Simulation summary

rev-vdW-DF2 run on IrH(PF3)2 adsorbed on Si-terminated IrSi(011) (axes b < a < c) finished: shortest bond from adsorbate Ir to surface Si = 2.34 Å, shortest bond from adsorbate Ir to surface Ir = 2.79 Å, shortest bond from adsorbate H to surface Si = 1.73 Å, Ir-P bond length within the adsorbate = 2.19 Å, longest F-P bond length within the adsorbate = 1.58 Å, Ir-H bond length within the adsorbate = 1.77 Å